zincblende boron arsenide, Ti at an interstitial site (Ti_i), defect charge +1, spin moment 3 μ_B, concentration 1·10²⁰ cm⁻³, neglecting scattering by free electrons and holes / HSE06 (partly with r2SCAN force constants) + T-matrix and Boltzmann transport (remark: the same calculation in r2SCAN missed its lab check on dopants that give free carriers; leaves out scattering by the defect's spin or reorientation) / lattice thermal conductivity κ_L at 200 K 205 W m⁻¹ K⁻¹ / lattice thermal conductivity κ_L at 400 K 111 W m⁻¹ K⁻¹ / lattice thermal conductivity κ_L at 600 K 85.2 W m⁻¹ K⁻¹
4H-silicon carbide, Re substituting for C (Re_C), polytype 4H, site C(k), defect charge +3, Re off-site after relaxation, defect density 1e20 cm^-3, scattering by free carriers excluded, direction-averaged / PBEsol (partly with r2SCAN force constants) + T-matrix and Boltzmann transport (remark: the same calculation in r2SCAN missed its lab check on dopants that give free carriers; the defect's scattering is probably a little low; from a small supercell, whose images affect the defect strongly) / lattice thermal conductivity κ_L at 200 K 125 W m⁻¹ K⁻¹ / lattice thermal conductivity κ_L at 400 K 73.8 W m⁻¹ K⁻¹ / lattice thermal conductivity κ_L at 600 K 56.6 W m⁻¹ K⁻¹
alpha-gallium(III) oxide, Fe substituting for Ga (Fe_Ga), 1 × 10^20 defects per cm^3, each with charge +2 and 3 unpaired electrons, no scattering by free carriers, mean over crystal directions / HSE06 (partly with r2SCAN force constants) + T-matrix and Boltzmann transport (remark: the same calculation in r2SCAN missed its lab check on dopants that give free carriers; the defect's scattering is probably a little low; leaves out scattering by the defect's spin or reorientation) / lattice thermal conductivity κ_L at 200 K 21.2 W m⁻¹ K⁻¹ / lattice thermal conductivity κ_L at 400 K 9.85 W m⁻¹ K⁻¹ / lattice thermal conductivity κ_L at 600 K 6.62 W m⁻¹ K⁻¹